At the r2SCAN level, Zr₄Co₂In₄Sn (P2/m) shows a rigidity modulus of 63 GPa and an E of 156 GPa.
At the r2SCAN level, Co4GaSn3 (R3) shows a rigidity modulus of 62 GPa and an E of 162 GPa.
According to r2SCAN+rVV10, Ba₂Ca₂As₂O (I4/mmm) has a rigidity modulus of 34 GPa and an E of 84 GPa.
At the r2SCAN+rVV10 level, LaBi3Te6 (P21/m) shows a rigidity modulus of 14 GPa and an E of 36 GPa.